DFT results

## the gas-phase reaction BCl2(SMe) → BCl2 + SMe
PBE0-D3(BJ) results
B-S distance to the leaving ligand in the reactant: 1.776 Å
total Wiberg-Mayer bond order to the leaving ligand: 1.34
relaxed force constant of the bond that breaks: 355 N/m
Bader charge on the leaving ligand in the reactant: -0.53 e
electronic dissociation energy to unrelaxed fragments: 442 kJ/mol

## the gas-phase reaction BMe2(SMe) → BMe2 + SMe
PBE0-D3(BJ) results
B-S distance to the leaving ligand in the reactant: 1.787 Å
total Wiberg-Mayer bond order to the leaving ligand: 1.37
relaxed force constant of the bond that breaks: 324 N/m
Bader charge on the leaving ligand in the reactant: -0.62 e
electronic dissociation energy to unrelaxed fragments: 458 kJ/mol

## gas-phase reaction BMe3(SMe2) → BMe3 + Me2S
PBE0-D3(BJ) results
B-S distance to the leaving ligand in the reactant: 2.051 Å
total Wiberg-Mayer bond order to the leaving ligand: 0.68
relaxed force constant of the bond that breaks: 61 N/m
Bader charge on the leaving ligand in the reactant: 0.12 e
electronic dissociation energy to unrelaxed fragments: 106 kJ/mol